compound & case & theory & work function φ [eV] \\
\hline
TaNb2Co9 & (0001) film, about 12 Å thick (on the ordered crystal's own axes), with Ir for the outermost Co & GGA-PBEsol & 5.24 \\